compound	symmetry	theory	result
LiCu5Be(BF4)F12	P-1	r2SCAN+rVV10	atomic volume 10.8 Å3/atom
hexagonal LuCsS2	P6_3/mmc, no. 194	HSE06	computed band gap 3.04 eV
monoclinic Rb5Sb4	C2/m, no. 12	r2SCAN+rVV10	crystal density 3.91 g/cm3; formation energy with respect to competing phases -4 meV atom⁻¹; E_coh per atom 2.27 eV per atom; density of states at the Fermi level 0.24 per eV per atom
tetragonal SnCaH	P4/nmm, no. 129	PBEsol with the coupling to phonons	electronic heat capacity coefficient γel 1.69 mJ/(mol K²)
vanadium aluminum carbide MAX phase	P6_3/mmc, no. 194	r2SCAN	atomic volume 11.8 Å3/atom
PbInSbSe3	P3m1	r2SCAN+rVV10	magnetization M 0.00 Bohr magnetons per atom
cubic InSc3O	Pm-3m, no. 221	r2SCAN	r2SCAN resistivity of a square wire of width 8 nm at 300 K 50.5 micro-ohm cm
rhombohedral GaInTe2	R3m, no. 160	r2SCAN	conduction-band effective mass 0.24 m₀